Within r2SCAN+rVV10, a surface Ga atom (bonded to 3 As, and to O of the adsorbate; 0.6 Å below the adsorbate-free surface's top heavy atom) beside intact adsorbed RuO4 on In0.5Ga0.5As(110) (clean surface) (coverage 0.69 × 10¹⁴ cm⁻²) (remark: the alloy is an ordered stand-in; a bond of the surface opens) is found to have a Ga-As bond length (min) of 2.44 Å, a maximum Ga–As bond length of 2.54 Å and a d(Ga–O_ads) of 1.96 Å.
A surface Ga atom (bonded to 3 As, and to O of the adsorbate; 0.5 Å below the adsorbate-free surface's top heavy atom) beside intact adsorbed H2O2 on GaAs(110) (clean surface) (coverage 0.74 × 10¹⁴ cm⁻²) was studied in r2SCAN+rVV10 (remark: at best metastable, as a reacted form is lower), where its Ga-As bond length (min) equals 2.43 Å, its maximum Ga–As bond length equals 2.44 Å and its d(Ga–O_ads) equals 2.13 Å.